Simulation summary

According to r2SCAN+rVV10 and r2SCAN, SrCaMgP2 (space group No. 36) (remark: signs depend on the cell's orientation) has a piezoelectric coefficient e15 of 0.05 C/m2, a piezoelectric coefficient e24 of 0.22 C/m2, a piezoelectric coefficient e31 of -0.14 C/m2, a piezoelectric coefficient e32 of 0.54 C/m2 and a piezoelectric coefficient e33 of -0.79 C/m2. At the r2SCAN level, CaBi2Ta2O9 (space group Cmc21) (remark: signs depend on the cell's orientation) shows a piezoelectric coefficient e15 of -0.87 C/m2, a piezoelectric coefficient e24 of 3.76 C/m2, a piezoelectric coefficient e31 of 1.54 C/m2, a piezoelectric coefficient e32 of 2.41 C/m2 and a piezoelectric coefficient e33 of 3.80 C/m2. According to r2SCAN+U and HSE06, Mg2MnSbO6 (space group No. 1) (remark: signs depend on the cell's orientation) has a piezoelectric coefficient e11 of 0.03 C/m2, a piezoelectric coefficient e12 of 0.20 C/m2, a piezoelectric coefficient e13 of 0.03 C/m2, a piezoelectric coefficient e14 of 0.08 C/m2, a piezoelectric coefficient e15 of 0.20 C/m2 and a piezoelectric coefficient e16 of -0.01 C/m2. According to r2SCAN+rVV10 and r2SCAN, ZnInAlTe2Se2 (space group No. 1) (remark: signs depend on the cell's orientation) has a piezoelectric coefficient e11 of 0.04 C/m2, a piezoelectric coefficient e12 of 0.02 C/m2, a piezoelectric coefficient e13 of 0.00 C/m2, a piezoelectric coefficient e14 of -0.11 C/m2, a piezoelectric coefficient e15 of 0.02 C/m2 and a piezoelectric coefficient e16 of 0.00 C/m2. According to r2SCAN+rVV10 and r2SCAN, ZrSnTe4 (space group No. 36) (remark: signs depend on the cell's orientation) has a piezoelectric coefficient e15 of 0.02 C/m2, a piezoelectric coefficient e24 of 0.21 C/m2, a piezoelectric coefficient e31 of 0.03 C/m2, a piezoelectric coefficient e32 of 0.11 C/m2 and a piezoelectric coefficient e33 of 0.18 C/m2. According to r2SCAN and HSE06, K4CuV5O15Cl (space group P4) (remark: signs depend on the cell's orientation) has a piezoelectric coefficient e14 of -0.01 C/m2, a piezoelectric coefficient e15 of 0.13 C/m2, a piezoelectric coefficient e31 of 0.05 C/m2 and a piezoelectric coefficient e33 of 0.38 C/m2. According to r2SCAN+U and HSE06, CrTiWO6 (space group No. 102) (remark: signs depend on the cell's orientation) has a piezoelectric coefficient e15 of 0.18 C/m2, a piezoelectric coefficient e31 of 0.40 C/m2 and a piezoelectric coefficient e33 of 0.60 C/m2. At the r2SCAN+rVV10 and r2SCAN level, BiAs2S4 (space group No. 1) (remark: signs depend on the cell's orientation) shows a piezoelectric coefficient e31 of -0.10 C/m2, a piezoelectric coefficient e32 of -0.21 C/m2, a piezoelectric coefficient e33 of -0.99 C/m2, a piezoelectric coefficient e34 of -0.11 C/m2, a piezoelectric coefficient e35 of -0.03 C/m2 and a piezoelectric coefficient e36 of 0.27 C/m2. According to r2SCAN+U and HSE06, TiV3O8 (space group Cc) (remark: signs depend on the cell's orientation) has a piezoelectric coefficient e11 of 0.45 C/m2, a piezoelectric coefficient e12 of -0.33 C/m2, a piezoelectric coefficient e13 of -0.17 C/m2, a piezoelectric coefficient e15 of -0.03 C/m2, a piezoelectric coefficient e24 of 0.09 C/m2 and a piezoelectric coefficient e26 of 0.03 C/m2. At the r2SCAN level, Sr3C3Te (space group P-6m2) (remark: signs depend on the cell's orientation) shows a piezoelectric coefficient e22 of -0.82 C/m2. According to r2SCAN+rVV10 and r2SCAN, BaAg2SnSe3S (space group No. 1) (remark: signs depend on the cell's orientation) has a piezoelectric coefficient e31 of 0.08 C/m2, a piezoelectric coefficient e32 of -0.05 C/m2, a piezoelectric coefficient e33 of 0.09 C/m2, a piezoelectric coefficient e34 of -0.07 C/m2, a piezoelectric coefficient e35 of -0.02 C/m2 and a piezoelectric coefficient e36 of 0.00 C/m2. According to r2SCAN, half-Heusler NbRuSb (space group No. 216) (remark: signs depend on the cell's orientation) has a piezoelectric coefficient e14 of -1.47 C/m2.